Within PBE0-D3(BJ)/SMD//B3LYP-D4, Si-N bond breaking by H2O (NH3-assisted, aqueous, Si3N4 cluster model Si(NHSiH3)2(NH2)-NHSiH3) (3 further explicit waters, etchant at 1 mol/L, associative path) (remark: this method missed its lab check) is found to have a Gibbs energy of the reactant complex relative to the separated reactants (25 °C) of 14.9 kJ/mol, a Gibbs energy of the first transition state relative to the separated reactants (Si-O forms and H transfer, 25 °C) of 57.6 kJ/mol, a Gibbs energy of the first intermediate relative to the separated reactants (adduct, 25 °C) of 59.9 kJ/mol, a Gibbs energy of the second transition state relative to the separated reactants (H transfer, 25 °C) of 60.2 kJ/mol, a Gibbs energy of the second intermediate relative to the separated reactants (adduct, 25 °C) of 10.4 kJ/mol and a Gibbs energy of the third transition state relative to the separated reactants (H transfer, 25 °C) of 56.8 kJ/mol. The reaction P=O + H2 → P(H)-OH of one molecule with one P=O bond in BPSG with an atomic ratio B:P:Si = 3:2:14 (modeled as Si28B6P4O75) (at one 1.45 Å bond picked for a low product, with the attacked P bonded to 4 O, and the double bond's O to 1 P) was studied in r2SCAN on r2SCAN+rVV10 geometries (remark: barely checked against measurements; the glass is a bond-switching model; other bonds change too; probably about 0.2 eV too low, to judge by coupled cluster on molecules), where its transition-state energy (relative to the free gas and the empty glass) equals 2.16 eV and its activation barrier (from the molecule's lowest state beside the bond) equals 1.72 eV. Within r2SCAN meta-GGA, V_{In}–H_{i} in CuAu-I ordered In0.5Ga0.5As (P-4m2) (In and Ga in alternate (001) planes (the real alloy is mostly random), charge -1, Cs symmetry, local vibrational mode: the 2nd highest of 3, a bend or wag of H across its bond to As) is found to have a share of the mode's kinetic energy (on the defect's H) of 0.97 and an angle of the motion from the c axis (for the defect's H) of 89 degrees. Within r2SCAN meta-GGA, the recoil ejection of O from the surface of bare a-Al2O3 (kick along the outward normal to the O atom, which has 3 O-Al bonds to the surface and lies 0.71 Å below the highest atom, 1.11 nm² cell at 0 K) (remark: not checked against measurements; a learned potential made the glass) is found to have a frozen-atom removal energy (to take neutral O far away with every atom frozen) of 9.21 eV. Within HISS + transition-state theory with a kT/h prefactor, an undercoordinated Ge atom (three bonds to Si, one dangling bond) near the boundary between SiO2 and the (001) surface of relaxed Si0.75Ge0.25 (0.5 Å into the Si0.75Ge0.25 from interface 2, total charge 0, reaction: Ge• + NH3 → Ge-NH2 + H) (remark: one path at one site in one model; the bonds that change differ from those named; the released atom ends up bonded, not free; an end point may not be fully relaxed; the products have a lower arrangement; not checked against measurements) is found to have a log10 of the zero-point-corrected reverse rate per second (at 125 °C) of 7.9 and a log10 of the zero-point-corrected reverse rate per second (at 400 °C) of 10.2. antiparallel (AP) GaSe-type AlSe on PtSe2, stacked AbC BaaB from bottom to top (sites lettered from the bottom, anions in capitals, strained to a common lattice) was studied in DFT-LDA (remark: not checked against measurements), where its valence band maximum relative to the vacuum above equals -5.430 eV and its conduction band minimum relative to the vacuum above equals -4.287 eV. Within r2SCAN on HSE06 geometries, the Rh_{Ti} defect in tetragonal STO (I4/mcm) (charge 0, spin 1/2, about C1 symmetry, nucleus: O with 1 Ti at 1.95 Å, 1 Rh at 1.96 Å and 3 Sr at 2.68 to 2.76 Å, 1.96 Å from the atom with the most spin, mean of 2 alike) (remark: some of the distortion may be the host's own) is found to have a quadrupole coupling eQVzz/h of ¹⁷O of -4.66 MHz and a net spin on the atom (in its Voronoi cell) of 0.070 electrons. the gas-phase transition state of RuF5 + SiH3N(CH3)2 -> Ru(N(CH3)2)F4 + SiH3F (ligand exchange) (quartet path) was studied in ωB97X-D3(BJ), where its Ru-F distance (breaking bond) equals 2.03 Å, its Ru-F Mayer bond order (breaking bond) equals 0.41, its Si-N distance (breaking bond) equals 2.10 Å, its Si-N Mayer bond order (breaking bond) equals 0.50, its Ru-N distance (forming bond) equals 2.01 Å and its Ru-N Mayer bond order (forming bond) equals 0.73. H3O⁺-mediated Mo–O bond hydrolysis in MoO2(OH)–OMoO2OH (MoO3 cluster model) in aqueous solution (6 further explicit waters, etchant at 1 mol/L, hydrolysis) was studied in B3LYP-D4/C-PCM (remark: this method missed its lab check; the metal has fewer neighbors than in many solids, so may react far more easily than its film; the metal may hold too few waters; ωB97M-V's barriers on metals are below measured ones; forms with a further bridge, which can be much lower, were left out), where its Gibbs energy rise at 25 °C (between the two points that set ωB97M-V's barrier) equals 43.2 kJ/mol. Within r2SCAN+rVV10, the reaction H2S(g) → S(surface) + H2(g) on bare Ag(111) following sulfur adsorption, 1.2 × 10¹⁴ cm⁻² S added (0.86 nm² cell) (remark: this method missed its lab check) is found to have a mean reaction energy (from zero up to this coverage) of -0.69 eV. The reaction Zn* + F* + Al(CH3)3(g) → Zn(CH3)* + AlF(CH3)2(g) at a top Zn atom (originally bonded to 5 F) on ZnF2(101) (1.32 nm² cell) was studied in ωB97M-V//r2SCAN+rVV10 (remark: not checked against measurements), where its reaction energy of the ligand's uptake equals -0.08 eV. Within HSE06 hybrid DFT, Zr_{Al}–V_{Al} in wurtzite aluminum nitride (charge 0, spin 1, about Cs symmetry, nucleus: N with 4 Al at 1.88 to 1.90 Å, 2.91 Å from the atom with the most spin, mean of 2 alike) is found to have an isotropic ¹⁴N hyperfine coupling a of 1.88 MHz, an axial ¹⁴N hyperfine coupling b (A∥ = a + 2b) of 0.98 MHz, a quadrupole coupling eQVzz/h of ¹⁴N of -0.06 MHz, a net spin on the atom (in its Voronoi cell) of 0.032 electrons, a net s spin on the atom (in its PAW sphere) of 0.002 electrons and a net p spin on the atom (in its PAW sphere) of 0.024 electrons.